Calculations on an F atom (in C5H2F6O2; bonded to C; one of 6 alike) of reacted hexafluoroacetylacetone (enol) (turned into C6H5F6O2 (with CH3 from the slab, on Si)) on CH3-functionalized a-SiO2 with 4.1 Si-CH3 sites per nm² (coverage 0.69 per nm²) with r2SCAN on r2SCAN+rVV10 geometries (remark: one small patch, and a learned potential made the glass; other products may be lower) yield a Bader charge on F in the ground state of -0.67 e, a q_Bader(F) with the core hole (hole charge included) of 0.07 e, a number of electrons gained by the adsorbate on core-hole formation from Bader analysis, which overestimates the charge transfer of 0.08 and a range of initial-state F 1s core-level shifts among like atoms (max − min) of 0.54 eV.